Simulation summary

When an O dangling bond (backed by one Si) with Cl in place of the O near the interface of SiO2 on the polar faces of 4H-SiC (3.3 Å into the amorphous SiO2 from interface 1, the Si face, (0001), of 4H-SiC against SiO2) is calculated with HISS (remark: one site in one model; shallow levels aren't counted), the stable net charge throughout the forbidden gap of the 4H polytype of SiC is 0.00 e.